Simulation summary

| Formula | Space group | Functional | Computed least direct gap [eV] | Computed band gap with spin-orbit coupling [eV] |
|---|---|---|---|---|
| BaAl2P2 | No. 14 | HSE06 | 1.64 | 1.55 |